Calculated properties

bixbyite indium oxide, Va$_{In}$-Zr$_{In}$, charge -1, spin 1/2, on the In site with 6 O at a mean 2.18 Å and the In site with 6 O at a mean 2.19 Å, about C1 symmetry, nucleus: In with 6 O at 2.14 to 2.20 Å, 4.51 Å from the atom with the most spin
functional: r2SCAN on HSE06 geometries
remark: this charge is never the stable one
C$_{Q}$(¹¹⁵In): 140 MHz
spin-up minus spin-down electron count in the atom's Voronoi cell: 0.000 electrons